PrZnSbO (P4/nmm, no. 129) / r2SCAN (remark: doubtful: the cell isn't fully relaxed) / net magnetic moment μ 0.51 Bohr magnetons per atom
Mn2Sn3O8 (C2/m), (110) surface, 10.5 Å film / PBEsol / net magnetic moment μ 0.76 Bohr magnetons per atom
AgRh3Ni3Pt2 (Cm) / PBEsol / net magnetic moment μ 0.39 Bohr magnetons per atom
Fe7Ni2, thin film exposing the (0001) face, ~7 Å slab cut parallel to {111} of the cubic parent structure, with Ru occupying the outermost Fe sites / PBEsol / net magnetic moment μ 1.51 Bohr magnetons per atom
BaSrLa2V2O8 (Amm2) / PBEsol / net magnetic moment μ 0.26 Bohr magnetons per atom
VCrFeSi (110) surface (F-43m, no. 216), 4.0 Å slab / rMS-RPBEl (remark: doubtful) / net magnetic moment μ 0.70 Bohr magnetons per atom
CdCl2-type CoCl2, 2D sheet, 3-layer stack / mTASK / net magnetic moment μ 1.00 Bohr magnetons per atom
MoWVSe6 (Cm, no. 8) / vdW-DF-C09 / net magnetic moment μ 0.08 Bohr magnetons per atom